DFT results

[DD-RSH-CAM] InAl5P6 in C222, orthorhombic: theoretical energy gap = 2.54 eV
[hybrid DFT (HSE06)] BaPtAl6 in P4/mmm: theoretical energy gap = 0.00 eV
[DFT (r2SCAN)] CrNb2CN2 in Immm, orthorhombic, (010) plane strained biaxially by +3%: theoretical energy gap = 0.00 eV
[DD-r²SCANH] ordered Ga0.4Al0.6As in Imm2, orthorhombic: theoretical energy gap = 2.16 eV
[r²SCAN50] chalcopyrite BeSiN2 in I-42d: theoretical energy gap = 7.88 eV
[hybrid DFT (HSE06)] Zr2AgCu in P4/mmm: theoretical energy gap = 0.00 eV
[r²SCANh] CdHgS2 in R3m: theoretical energy gap = 1.06 eV
[DFT (r2SCAN)] CdPbSSe in R3m: theoretical energy gap = 1.22 eV